1. gaseous SbCl3(py)⁺, doublet, cation of: trichloro(pyridine)antimony: ωB97X-D3(BJ) ∠(Cl–Sb–N)_max 95 deg